Simulation summary

When the Rh(cyclo[CCHCHCHCH])(CO)2 surface species on (211)-oriented rhodium is calculated with optB88-vdW//rev-vdW-DF2 (remark: the same calculation in rev-vdW-DF2 missed its lab check), the E_form using solid Rh and CH4, H2O and H2 gases as references is 6.02 eV.
We ran HSE06 on r²SCAN+rVV10 geometries on Pca2₁ Hf0.5Zr0.5O2 with 6.25% La on cation sites, compensated by vacancies on 1.56% of O sites ((001) film, +2% biaxial strain, Hf15Zr15La2O63 SQS cell, homogeneous polarization switching via Pbcm with O crossing the cation planes) (remark: not checked against measurements) and found that its energy barrier to polarisation reversal, ΔE_b is 180.8 meV per formula unit.
When GaEt3 adsorbed on hydroxylated anatase TiO2(001), with 4.7 terminal OH per nm² (molecularly adsorbed at 0.78 per nm²) is calculated with ωB97M-V//r²SCAN+rVV10 (remark: not checked against measurements; the real surface's reconstruction is left out), the adsorption energy (negative if bound) is -1.06 eV.
We ran scalar-relativistic r²SCAN on an isolated pair of neutral B and Ar atoms (lowest electronic state found, spin-unrestricted) and found that its number of unpaired electrons (n_α − n_β) at r = 0.07 Å is 5, its number of unpaired electrons (n_α − n_β) at r = 0.1 Å is 3, its number of unpaired electrons (n_α − n_β) at r = 0.125 Å is 3, its number of unpaired electrons (n_α − n_β) at r = 0.15 Å is 3, its number of unpaired electrons (n_α − n_β) at r = 0.2 Å is 3 and its number of unpaired electrons (n_α − n_β) at r = 0.25 Å is 3.